When H_i in zincblende gallium arsenide (F-43m, cubic) (q = +1, n_def = 1 × 10²⁰ cm⁻³, no scattering by free carriers) is calculated with HSE06 (partly with r2SCAN force constants) + T-matrix and Boltzmann transport (remark: the same calculation in r2SCAN missed its lab check on dopants that give free carriers; the defect's scattering is probably a little low; from a small supercell, whose images affect the defect strongly; rough, as an atom is too loosely held to be harmonic), the average phonon-defect relaxation rate 1/τ at 0.5 THz, force-constant change only is 0.052 ns⁻¹, the average phonon-defect relaxation rate 1/τ at 1 THz, force-constant change only is 1.3 ns⁻¹, the average phonon-defect relaxation rate 1/τ at 1.5 THz, force-constant change only is 21 ns⁻¹, the average phonon-defect relaxation rate 1/τ at 2 THz, force-constant change only is 58 ns⁻¹, the average phonon-defect relaxation rate 1/τ at 3 THz, force-constant change only is 25 ns⁻¹ and the average phonon-defect relaxation rate 1/τ at 4 THz, force-constant change only is 4.7 ns⁻¹. We ran r2SCAN-D4//ωB97X-D3(BJ) on the gas-phase dissociation InBr3(OMe2) → InBr3 + Me2O (remark: not checked against measurements) and found that its dissociation energy at 0 K is 0.93 eV. When an O-vacancy complex with 2 N in place of 2 neighboring O, near the interface between amorphous SiO2 and the amorphous InGaZnO4 beneath it (0.8 angstroms inside the InGaZnO4 (amorphous) from interface 1) is calculated with HSE06 hybrid DFT (remark: one site in one model), the net spin moment, q = +4 is 0.00 Bohr magnetons. We ran harmonic transition-state theory on r2SCAN+rVV10//rev-vdW-DF2 on the reaction Ru(EtCp)(dmpd)* → Ru(CH3C(CH2)CC(CH2)CH3)(EtCp)* + H* on Ru(10-11) (dmpd: 2,4-dimethylpentadienyl) (remark: the same calculation in rev-vdW-DF2 missed its lab check on barriers) and found that its log10(kf/s⁻¹) at 200 °C is 6.0, its log10(kf/s⁻¹) at 300 °C is 7.5, its log10(kf/s⁻¹) at 400 °C is 8.5, its log10 of the reverse rate constant in s⁻¹ at 300 °C, per site at unit coverages is -23.0 and its log₁₀ of the surface reaction probability per collision from the gas phase at 300 °C is 0.0.